Calculated properties

At the phonons at Γ and the response to a field (r²SCAN) level, Sc₆MoO₁₂ in R3̄, #148 shows a zero-frequency dielectric constant ε(0) given to AMSET of 40.4 and a polar phonon effective energy ħω_eff of 76 meV. At the phonons at Γ and the response to a field (r²SCAN) level, half-Heusler ZrPtSn (temperature: 900, bands: hse06, carriers: holes, doping: 19) shows a zero-frequency dielectric constant ε(0) given to AMSET of 19.7 and a polar phonon effective energy ħω_eff of 25 meV. According to phonons at Γ and the response to a field (r²SCAN), BaMg₄SnSb₂ in R3̄m, #166 (temperature: 900, bands: hse06, carriers: electrons, doping: 19) has a zero-frequency dielectric constant ε(0) given to AMSET of 16.9 and a polar phonon effective energy ħω_eff of 23 meV. According to phonons at Γ and the response to a field (r²SCAN+rVV10), Ga₂GeTe in I4̄2d, #122 (temperature: 300, carriers: holes, doping: 19) has a zero-frequency dielectric constant ε(0) given to AMSET of 16.1 and a polar phonon effective energy ħω_eff of 23 meV. According to phonons at Γ and the response to a field (r²SCAN), BaCu₂O₄ in Cmmm, #65 (temperature: 900, bands: hse06, carriers: electrons, doping: 19) has a zero-frequency dielectric constant ε(0) given to AMSET of 8.9 and a polar phonon effective energy ħω_eff of 30 meV. At the phonons at Γ and the response to a field (r²SCAN) level, InGa₅N₆ in Pmc2₁, #26 (temperature: 300, bands: hse06, carriers: holes, doping: 19) shows a zero-frequency dielectric constant ε(0) given to AMSET of 10.5 and a polar phonon effective energy ħω_eff of 85 meV. At the phonons at Γ and the response to a field (r²SCAN+rVV10) level, Ga₂Te₅ in C2/m, #12 (temperature: 600, bands: hse06, carriers: holes, doping: 19) shows a zero-frequency dielectric constant ε(0) given to AMSET of 30.4 and a polar phonon effective energy ħω_eff of 17 meV. At the phonons at Γ and the response to a field (r²SCAN) level, Cu₃Au₃Ta₂Te₈ in R3m, #160 (temperature: 600, bands: hse06, carriers: electrons, doping: 19) shows a zero-frequency dielectric constant ε(0) given to AMSET of 9.5 and a polar phonon effective energy ħω_eff of 12 meV. According to phonons at Γ and the response to a field (r²SCAN+rVV10), Sb2Se3 in C2/m (temperature: 600, bands: hse06, carriers: electrons, doping: 19) has a zero-frequency dielectric constant ε(0) given to AMSET of 75.6 and a polar phonon effective energy ħω_eff of 19 meV. According to phonons at Γ and the response to a field (r²SCAN+rVV10), MgCdSb4 in C2 has a zero-frequency dielectric constant ε(0) given to AMSET of 21.1 and a polar phonon effective energy ħω_eff of 12 meV. According to phonons at Γ and the response to a field (r²SCAN+rVV10), rocksalt BaSe (temperature: 300, bands: hse06, carriers: holes, doping: 19) has a zero-frequency dielectric constant ε(0) given to AMSET of 11.9 and a polar phonon effective energy ħω_eff of 22 meV. At the phonons at Γ and the response to a field (r²SCAN) level, CdSb2O4 in P42/mbc (temperature: 900, bands: hse06, carriers: holes, doping: 19) shows a zero-frequency dielectric constant ε(0) given to AMSET of 9.8 and a polar phonon effective energy ħω_eff of 34 meV. At the phonons at Γ and the response to a field (r²SCAN+rVV10) level, inverse perovskite Sr₃SbN (temperature: 600, bands: hse06, carriers: holes, doping: 19) shows a zero-frequency dielectric constant ε(0) given to AMSET of 27.4 and a polar phonon effective energy ħω_eff of 32 meV. According to phonons at Γ and the response to a field (r²SCAN+rVV10), TlCuZrSe₃ in Cmcm, #63 (temperature: 600, bands: hse06, carriers: electrons, doping: 19) has a zero-frequency dielectric constant ε(0) given to AMSET of 48.6 and a polar phonon effective energy ħω_eff of 19 meV. According to phonons at Γ and the response to a field (r²SCAN), rutile ZnF2 in P42/mnm (temperature: 900, bands: hse06, carriers: holes, doping: 19) has a zero-frequency dielectric constant ε(0) given to AMSET of 7.6 and a polar phonon effective energy ħω_eff of 51 meV. According to phonons at Γ and the response to a field (r²SCAN), TlCuHfS3 in P21/m (temperature: 900, bands: hse06, carriers: electrons, doping: 19) has a zero-frequency dielectric constant ε(0) given to AMSET of 23.1 and a polar phonon effective energy ħω_eff of 22 meV. According to phonons at Γ and the response to a field (r²SCAN+rVV10), SbAsTe₃ in C2/m, #12 has a zero-frequency dielectric constant ε(0) given to AMSET of 98.1 and a polar phonon effective energy ħω_eff of 15 meV. At the phonons at Γ and the response to a field (r²SCAN) level, ZnInGaO4 in Imma (temperature: 300, bands: hse06, carriers: electrons, doping: 19) shows a zero-frequency dielectric constant ε(0) given to AMSET of 11.4 and a polar phonon effective energy ħω_eff of 67 meV. According to phonons at Γ and the response to a field (r²SCAN), K₂AuP in Cmcm, #63 (temperature: 600, bands: hse06, carriers: electrons, doping: 19) has a zero-frequency dielectric constant ε(0) given to AMSET of 12.0 and a polar phonon effective energy ħω_eff of 18 meV. According to phonons at Γ and the response to a field (r²SCAN), Sc₂Au₃Sb₃ in Imm2, #44 (temperature: 300, bands: hse06, carriers: holes, doping: 19) has a zero-frequency dielectric constant ε(0) given to AMSET of 22.2 and a polar phonon effective energy ħω_eff of 23 meV. At the phonons at Γ and the response to a field (r²SCAN+rVV10) level, Na₂InAlSn₄ in P2₁, #4 (temperature: 900, bands: hse06, carriers: electrons, doping: 19) shows a zero-frequency dielectric constant ε(0) given to AMSET of 23.7 and a polar phonon effective energy ħω_eff of 13 meV. According to phonons at Γ and the response to a field (r²SCAN), LiTiIrSi in F4̄3m, #216 (temperature: 900, bands: hse06, carriers: holes, doping: 19) has a zero-frequency dielectric constant ε(0) given to AMSET of 28.5 and a polar phonon effective energy ħω_eff of 38 meV. According to phonons at Γ and the response to a field (r²SCAN+rVV10), LaAgSe₂ in P4̄2₁m, #113 has a zero-frequency dielectric constant ε(0) given to AMSET of 15.7 and a polar phonon effective energy ħω_eff of 24 meV. According to phonons at Γ and the response to a field (r²SCAN+rVV10), Na₂AuSb in Cmcm, #63 (temperature: 600, bands: hse06, carriers: electrons, doping: 19) has a zero-frequency dielectric constant ε(0) given to AMSET of 20.8 and a polar phonon effective energy ħω_eff of 17 meV. According to phonons at Γ and the response to a field (r²SCAN), Mg₅ZnSb₂As₂ in P3m1, #156 (temperature: 300, bands: hse06, carriers: electrons, doping: 19) has a zero-frequency dielectric constant ε(0) given to AMSET of 26.9 and a polar phonon effective energy ħω_eff of 27 meV. At the phonons at Γ and the response to a field (r²SCAN) level, Ag2PdO3 in C2/m shows a zero-frequency dielectric constant ε(0) given to AMSET of 17.1 and a polar phonon effective energy ħω_eff of 25 meV. At the phonons at Γ and the response to a field (r²SCAN) level, Zn₂AsP in Pca2₁, #29 (temperature: 600, bands: hse06, carriers: electrons, doping: 19) shows a zero-frequency dielectric constant ε(0) given to AMSET of 20.8 and a polar phonon effective energy ħω_eff of 23 meV. At the phonons at Γ and the response to a field (r²SCAN) level, AgBeAuSiTe₄ in I4̄, #82 (temperature: 600, bands: hse06, carriers: electrons, doping: 19) shows a zero-frequency dielectric constant ε(0) given to AMSET of 13.6 and a polar phonon effective energy ħω_eff of 12 meV. At the phonons at Γ and the response to a field (r²SCAN+rVV10) level, HgCd₇Te₈ in F4̄3m, #216 shows a zero-frequency dielectric constant ε(0) given to AMSET of 11.7 and a polar phonon effective energy ħω_eff of 17 meV. At the phonons at Γ and the response to a field (r²SCAN) level, BaAc₂ZnTe₅ in I4/mcm, #140 (temperature: 900, bands: hse06, carriers: electrons, doping: 19) shows a zero-frequency dielectric constant ε(0) given to AMSET of 24.5 and a polar phonon effective energy ħω_eff of 14 meV. According to phonons at Γ and the response to a field (r²SCAN), SiC₂ in R3̄m, #166 (temperature: 900, bands: hse06, carriers: holes, doping: 19) has a zero-frequency dielectric constant ε(0) given to AMSET of 8.1 and a polar phonon effective energy ħω_eff of 22 meV. According to phonons at Γ and the response to a field (r²SCAN+rVV10), BeGeSb₂ in I4̄2d, #122 has a zero-frequency dielectric constant ε(0) given to AMSET of 14.7 and a polar phonon effective energy ħω_eff of 17 meV.